NiAs-type niobium(II) sulfide in #194, starting prototype: NiAs; GGA-PBEsol; Debye temperature derived from elastic moduli 539.2 K